r2SCAN-D4//PBE0-D3(BJ) run on gas-phase reaction ZrCp2(OH)2 → ZrCp2(OH) + OH (remark: not checked against measurements) finished: BDE at 298 K = 434.9 kJ mol⁻¹
RPBE//r2SCAN+rVV10 run on bare bixbyite In2O3(111) surface, ligand transfer O* + COF2 → O-COF* + F*, which hands F to a top In atom (originally bonded to 5 O), surface unit cell of 1.78 nm² (remark: not checked against measurements) finished: pre-reaction adsorption energy, negative for a bound state = -0.22 eV, reaction energy ΔEr from the isolated reactants to the product = -0.24 eV